TM predicts that Ba2IrPdO6 (Fm-3m) (lattice fixed to that of Ba2IrNiO6) has a net magnetization of 0.34 μB per atom.